Computed values

| Crystal | System | Functional | Remark | Segregation energy at the most favourable site relative to the corresponding bulk RuAl site, negative if bound [eV] |
|---|---|---|---|---|
| F interstitial at the Σ5 (210)[001] symmetric tilt GB of CsCl-structured RuAl | boundary loaded with 0.84 solute atoms per nm² | PBEsol | not checked against measurements | -2.01 |